| compound | system | functional | remark | result |
|---|---|---|---|---|
| aqueous conversion of [Ti(C5H7O2)(OH)(H2O)3]²⁺ (octahedral, singlet, ligand bound by 2 carbonyl O) to [Ti(C5H7O2)(OH)(H2O)4]²⁺ (pentagonal bipyramidal, singlet, ligand bound by 2 carbonyl O) | balanced by liquid water; ligand, in any protonation state: acetylacetonate | PBE0-D3(BJ)/SMD//B3LYP-D4 with no outer waters | not checked against measurements | standard Gibbs free energy change at 25 °C 31.4 kJ/mol |
| atomic Al adsorbed on Al/Ni-terminated NiAl(110) precovered with 12.2 Al per nm² | 1.64 nm² cell | rev-vdW-DF2 | this method missed its lab check on clean surfaces; the surface itself rearranges | formation energy with respect to Al(s) -0.29 eV |
| amorphous In₂O₃ (a-In₂O₃) | In atom (bonded to 5 O; 3.10 Å from the defect) at interstitial H (charge +1; as a hydroxyl; nearest metals In at 2.6 Å, In at 2.6 Å, In at 2.6 Å, In at 3.1 Å and In at 3.5 Å) | r2SCAN | such values missed their lab check, which had only other elements; a learned potential made the glass | nuclear quadrupole interaction constant C_Q(¹¹⁵In) 219 MHz; asymmetry parameter of the nuclear quadrupole interaction 0.69 |
| P at the (11-24)[1-100] symmetric tilt grain boundary in hcp Ru | substituting on the most compressed Ru site, one solute atom per 0.65 nm² | r2SCAN | this method missed its lab check | impurity segregation energy with respect to the substitutional position in bulk Ru (negative = attractive) -0.38 eV |
| conversion of HF + Sn(OH)₂(CH₃)(OSn(OH)₂(CH₃)) to SnF(OH)₂(CH₃) + Sn(OH)₃(CH₃) in water | pure water as a continuum only, non-dissociated solutes at 1 mol/L | DLPNO-CCSD(T)/CBS//B3LYP-D4 plus ωB97M-V/SMD solvation | checked against only a few measurements; the continuum hydrates HF too weakly | reaction free energy at 25 °C -39.0 kJ/mol |
| amorphous Si3N4 with 4.3 NH2 and 4.3 NH per nm² | reaction N-H* + Si(nPr)(OMe)3 → N-Si(nPr)(OMe)2* + MeOH (Si(nPr)(OMe)3 = trimethoxy(propyl)silane), 1.16 nm² cell, gas at 10 Pa | transition-state theory on ωB97M-V//r2SCAN+rVV10 | r2SCAN+rVV10 missed its lab check on sticking probabilities; its edge-sharing tetrahedra may be unusually reactive; one patch of a glass that a learned potential made; the slab has a lower form | log10 of the site-normalized net reaction rate in s⁻¹ at 150 °C, with competing channels neglected -10.5; log10 of the site-normalized net reaction rate in s⁻¹ at 250 °C, with competing channels neglected -9.4; log10 of the site-normalized net reaction rate in s⁻¹ at 350 °C, with competing channels neglected -8.6; log10 of the site-normalized net reaction rate in s⁻¹ at 450 °C, with competing channels neglected -8.0 |
| (2×1)-reconstructed Si(100) surface with one Si–OH and one Si–H per dimer, all Si–OH on the same side of the row | surface Si atom (bonded to 3 Si, and to F of the adsorbate; 2.8 Å below the adsorbate-free surface's top heavy atom; one of 2 alike) beside reacted ClF3 (split into Cl (on Si) and 3 × F (on Si)), adsorption density 0.85 nm⁻² | HSE06 ΔSCF on r2SCAN+rVV10 geometries | other products may be lower | Si 2p3/2 core-level binding energy (CLBE, from the surface's pre-adsorption vacuum level, aligned to one measured peak) 104.66 eV; XPS chemical shift of Si 2p3/2 from the substrate component 0.98 eV |
| a-Si₂N₂O surface with 1.7 NH₂ nm⁻², 3.4 OH nm⁻² and 3.4 NH nm⁻² | reaction O-H* + HfCp(NMe2)3 → O-Hf(C5H5)(NMe2)2* + HNMe2 (HfCp(NMe2)3 = (cyclopentadienyl)tris(dimethylamido)hafnium), surface cell area 1.18 nm², p = 10 Pa | transition-state theory on HSE06-D3(BJ)//r2SCAN+rVV10 | r2SCAN+rVV10 missed its lab check on sticking probabilities; its edge-sharing tetrahedra may be unusually reactive; one patch of a glass that a learned potential made; the slab has a lower form | log10 of the site-normalized net reaction rate in s⁻¹ at 150 °C, with competing channels neglected 4.1; log10 of the site-normalized net reaction rate in s⁻¹ at 250 °C, with competing channels neglected 4.1; log10 of the site-normalized net reaction rate in s⁻¹ at 350 °C, with competing channels neglected 3.9; log10 of the site-normalized net reaction rate in s⁻¹ at 450 °C, with competing channels neglected 3.3 |
| clean (110) surface of molybdenum | H2 adsorbed on a full inhibitor layer of ethanol (bound by EtOH → C2H5O* + ½ H2; 5.9 per nm²), lateral cell area: 1.54 nm² | transition-state theory on r2SCAN+rVV10 | this method missed its lab check on layers' densities and losses; the reference surface relaxed to a lower form | log10 of the attempt frequency for molecular desorption in s⁻¹ at 250 °C 11.7; log10 of the molecular desorption rate constant in s⁻¹ at 150 °C 12.2; log10 of the molecular desorption rate constant in s⁻¹ at 250 °C 12.1; log10 of the molecular desorption rate constant in s⁻¹ at 350 °C 12.0; log10 of the molecular desorption rate constant in s⁻¹ at 450 °C 11.9 |
| Heusler Ni₂TiIn | r2SCAN-relaxed structure | LAK | the lattice has imaginary phonons at 295 K in one or more functionals | resistivity–mean free path product, constant-λ approximation 10.5 ×10⁻¹⁶ Ω m² |
| CH₃OH(ads) on Al-terminated CuAl₂(001), θ phase | - | r2SCAN+rVV10//rev-vdW-DF2 | the same calculation in rev-vdW-DF2 missed its lab check | adsorbate binding energy (negative = attractive) -0.90 eV; formation energy referenced to gas-phase CH₄, H₂O and H₂ 0.38 eV |
| rocksalt MgO/CaO (001) superlattice | 1/1 cation monolayers per period, no external stress, P4/mmm phase, a ≤ b in pseudocubic notation | LDA | the same calculation in r2SCAN+rVV10 missed its lab check | soft-mode frequency along the a axis 153 1/cm; soft-mode frequency (E ∥ b) 153 1/cm; frequency of the soft mode polarized along c 138 1/cm; soft-mode fraction of the ionic dielectric constant along a 0.91; ratio of the soft-mode dielectric strength to the ionic permittivity along b 0.91; Δε_soft/ε_ion along c 0.95 |